r2SCAN gives cubic aluminium phosphide (F-43m, No. 216) (in tension along [110], other stresses relaxed) (remark: on a coarse k-mesh that may miss the band edges) a band gap at the r2SCAN maximum stress of 0.07 eV.